When the reaction RhO(cod)* → Rh(cod)* + O* on Rh(100) (cod: 1,5-cyclooctadiene) is calculated with rev-vdW-DF2 (remark: the saddle has no imaginary mode on a rigid slab), the Rh-O bond length in the transition state (breaking bond) is 2.94 Å, the net adsorbate charge at the transition state from Bader analysis is -0.51 e and the zero-point vibrational energy correction to the forward reaction barrier is -0.03 eV.